Computed values

The (010) surface of YNbO4 (space group P2/c) (5.4 Å film) was studied in DFT (PBEsol), where its γ_surf equals 1.4 J/m2. Within hybrid DFT (HSE06), GaZr2(10-10) (space group P6_3/mmc, no. 194) (16.7 Å thick) (remark: doubtful: it includes the strain energy of another functional's geometry) is found to have a γ_surf of 2.1 J/m2. Al5Co2Ir2Ni(110) (space group P2/m, no. 10) (10.6 Å thick) was studied in DFT (PBEsol), where its γ_surf equals 2.8 J/m2. Within GAM, Mo2O6W(100) (space group P4_2/mnm, no. 136) (4.9 Å thick) (remark: doubtful: it includes the strain energy of another functional's geometry) is found to have a γ_surf of 1.1 J/m2. Within MACE-MPA-0 (machine-learned potential), BiCa(10-10) (space group P6_3/mmc, no. 194) (12.6 Å thick) is found to have a γ_surf of 0.5 J/m2. The (0001) surface of TaNi3 (space group R-3m) (19.2 Å film) was studied in SCAN+rVV10 (remark: doubtful: it includes the strain energy of another functional's geometry), where its γ_surf equals 2.6 J/m2. The (100) surface of ZrGa2Al (space group I-4m2) (7.7 Å film) was studied in DFT (PBEsol), where its γ_surf equals 1.8 J/m2. CaNi4Sb2(100) (space group P4_2/mnm, no. 136) (3.8 Å thick) was studied in MACE-MPA-0 (machine-learned potential), where its γ_surf equals 1.1 J/m2. Within DFT (r2SCAN), CCuNb2 MAX phase(11-20) (4.7 Å thick) is found to have a γ_surf of 2.4 J/m2. CuInPdTi(110) (space group F-43m, no. 216) (11.1 Å thick) was studied in DFT (r2SCAN), where its γ_surf equals 1.6 J/m2. Within DFT (r2SCAN), CNNb2(11-20) (space group P-6m2, no. 187) (6.0 Å thick) is found to have a γ_surf of 3.0 J/m2. Mg2ScSn3(100) (space group Cmmm, no. 65) (4.5 Å thick) was studied in DFT (LDA) (remark: doubtful: it includes the strain energy of another functional's geometry), where its γ_surf equals 0.9 J/m2. AuPtTi(110) (space group I4mm, no. 107) (4.7 Å thick) was studied in HISS+SOC (remark: doubtful: it includes the strain energy of another functional's geometry), where its γ_surf equals 1.6 J/m2. Within DFT (r2SCAN), HfO4Sn(010) (space group P2/c, no. 13) (11.5 Å thick) is found to have a γ_surf of 1.6 J/m2. Within r2SCAN+D3(BJ)+SOC, the (11-20) surface of MoRuGe (space group P-6m2) (6.3 Å film) (remark: doubtful: it includes the strain energy of another functional's geometry) is found to have a γ_surf of 2.7 J/m2. Within DFT (PBEsol), the (010) surface of YWN3 (space group Ama2) (14.5 Å film) is found to have a γ_surf of 1.0 J/m2. CuFeSb(11-20) (space group R3m, no. 160) (8.1 Å thick) was studied in DFT (PBEsol), where its γ_surf equals 1.2 J/m2. AlCuPdZn(110) (space group F-43m, no. 216) (4.2 Å thick) was studied in hybrid DFT (HSE06) (remark: doubtful: it includes the strain energy of another functional's geometry), where its γ_surf equals 1.3 J/m2. AuNb5Pd4(110) (space group P4/mmm, no. 123) (5.9 Å thick) was studied in DFT (PBEsol), where its γ_surf equals 2.3 J/m2. B2Pt5(110) (space group C2/c, no. 15) (9.0 Å thick) was studied in DFT (r2SCAN), where its γ_surf equals 1.7 J/m2. The (110) surface of SrAuBi (space group F-43m) (7.5 Å film) was studied in DFT (r2SCAN), where its γ_surf equals 0.6 J/m2. Au3Mg2Ti(110) (space group P4/mmm, no. 123) (4.5 Å thick) was studied in DFT (PBEsol), where its γ_surf equals 1.2 J/m2. Within SevenNet-0+D3(BJ) (machine-learned potential), BiPSr2Zn(010) (space group P2_1/m, no. 11) (6.7 Å thick) is found to have a γ_surf of 0.8 J/m2. The (11-20) surface of Sc2AsSe (space group R-3m) (7.6 Å film) was studied in r2SCAN+SOC (remark: doubtful: it includes the strain energy of another functional's geometry), where its γ_surf equals 1.2 J/m2. Within LAK, rh-indium(III) oxide(0001) (7.3 Å thick) (remark: doubtful: it includes the strain energy of another functional's geometry) is found to have a γ_surf of 1.4 J/m2. Within DFT (PBEsol), Ge2MnNiY(100) (space group I-4m2, no. 119) (6.0 Å thick) is found to have a γ_surf of 1.8 J/m2. Within PET-MAD-S 1.6+D3(BJ) (machine-learned potential), a (0001) slab of lithium arsenide (Li3As) (space group P6_3/mmc, no. 194) (15.6 Å thick) is found to have a γ_surf of 0.7 J/m2. C2Hf4N3Nb(110) (space group I4mm, no. 107) (6.8 Å thick) was studied in DFT (PBEsol), where its γ_surf equals 1.7 J/m2. AsOsZr(10-10) (space group P-62m, no. 189) (5.7 Å thick) was studied in DFT (PBEsol), where its γ_surf equals 2.3 J/m2. Within DFT (r2SCAN), Mo2Nb6Ta(001) (space group C2/m, no. 12) (9.2 Å thick) is found to have a γ_surf of 2.5 J/m2. CaIn2Ni2(010) (space group C2/m, no. 12) (11.9 Å thick) was studied in DFT (r2SCAN), where its γ_surf equals 1.1 J/m2. Within DFT (LDA), the (100) surface of CrPd2Au6 (space group C2/m) (11.5 Å film) (remark: not the ground state; doubtful: it includes the strain energy of another functional's geometry) is found to have a γ_surf of 1.8 J/m2.